Simulation summary

Calculations on the reaction Ir(C2H4)2(acac)* → Ir(CH3C(O)CC(CH3)O)(C2H4)2* + H* on Ir(111) precovered with 7.4 Si per nm² (1.61 nm² cell, acac: acetylacetonate) with rev-vdW-DF2 yield a d_TS(C-H), breaking bond of 1.48 Å, a ν_imag of the transition state (magnitude, slab frozen) of 1064 cm^-1, a q_Bader(ads) at the TS of -1.89 e and a ZPE correction to the forward barrier of -0.19 eV. Calculations on (CH3)2NNH2* → CH3N(CH2)NH2* + H* on Mo(110) already carrying 10.7 × 10¹⁴ F adatoms/cm² (slab area 1.12 × 10⁻¹⁴ cm² per cell) with rev-vdW-DF2 (remark: the layer has a lower arrangement that the search missed; the barrier may be too high, as the path starts above the reactants' lowest state; the layer rearranges into a higher form than its reference, and a lower one may exist) yield a d_TS(C-H), breaking bond of 1.46 Å, a ν_imag of the transition state (magnitude, slab frozen) of 947 cm^-1, a q_Bader(ads) at the TS of -0.11 e and a ZPE correction to the forward barrier of -0.18 eV. Calculations on HCOOH* → COOH* + H* on Ru(0001) already carrying 11.8 × 10¹⁴ F adatoms/cm² (slab area 1.02 × 10⁻¹⁴ cm² per cell) with rev-vdW-DF2 yield a d_TS(C-H), breaking bond of 1.42 Å, a ν_imag of the transition state (magnitude, slab frozen) of 480 cm^-1, a q_Bader(ads) at the TS of 0.10 e and a ZPE correction to the forward barrier of -0.14 eV. Calculations on cyclo[CCHCHCHCHCH]* → cyclo[CCCHCHCHCH]* + H* on Pt(111) with rev-vdW-DF2 yield a d_TS(C-H), breaking bond of 1.45 Å, a ν_imag of the transition state (magnitude, slab frozen) of 617 cm^-1, a q_Bader(ads) at the TS of 0.04 e and a ZPE correction to the forward barrier of -0.13 eV. Calculations on CH3C(CH3)NCH* → CH3C(CH2)NCH* + H* on the Ni/Si-terminated NiSi(010) surface (lattice parameters b < a < c) with rev-vdW-DF2 yield a d_TS(C-H), breaking bond of 1.59 Å, a ν_imag of the transition state (magnitude, slab frozen) of 883 cm^-1, a q_Bader(ads) at the TS of -1.58 e and a ZPE correction to the forward barrier of -0.14 eV. With rev-vdW-DF2, we obtain for the reaction Co(acac)2* → Co(CH3C(O)CHC(CH2)O)(acac)* + H* on Al/Co-terminated CoAl(110) (acac: acetylacetonate) (remark: the program warned about an electronic state) a d_TS(C-H), breaking bond of 1.52 Å, a ν_imag of the transition state (magnitude, slab frozen) of 1005 cm^-1, a q_Bader(ads) at the TS of -3.02 e and a ZPE correction to the forward barrier of -0.18 eV. With rev-vdW-DF2, we obtain for CH3O(ads) → HCHO(ads) + H(ads) on Si-terminated Mo5Si3(110) a d_TS(C-H), breaking bond of 1.50 Å, a ν_imag of the transition state (magnitude, slab frozen) of 972 cm^-1, a q_Bader(ads) at the TS of -1.06 e and a ZPE correction to the forward barrier of -0.16 eV. Calculations on the reaction C6H6* + O* → cyclo[CCHCHCHCHCH]* + OH* on Rh(100) with rev-vdW-DF2 yield a d_TS(C-H), breaking bond of 1.62 Å, a length of the forming H-O bond in the transition state of 1.08 Å, a ν_imag of the transition state (magnitude, slab frozen) of 247 cm^-1, a q_Bader(ads) at the TS of -0.80 e and a ZPE correction to the forward barrier of -0.10 eV. With rev-vdW-DF2, we obtain for CH2N(ads) → HCN(ads) + H(ads) on Mo3Si(110) (Si termination, N precoverage 11.8 nm⁻²) (slab area 1.35 × 10⁻¹⁴ cm² per cell) (remark: the layer has a lower arrangement that the search missed; the surface itself rearranges; the layer rearranges into a lower form than its reference; may include a further rebuilding of the surface) a d_TS(C-H), breaking bond of 1.95 Å, a ν_imag of the transition state (magnitude, slab frozen) of 208 cm^-1, a q_Bader(ads) at the TS of -0.78 e and a ZPE correction to the forward barrier of -0.16 eV. With rev-vdW-DF2, we obtain for the CHOH* → COH* + H* step on Al-terminated D0₂₃-ZrAl3(110) a d_TS(C-H), breaking bond of 1.61 Å, a ν_imag of the transition state (magnitude, slab frozen) of 898 cm^-1, a q_Bader(ads) at the TS of -1.87 e and a ZPE correction to the forward barrier of -0.15 eV.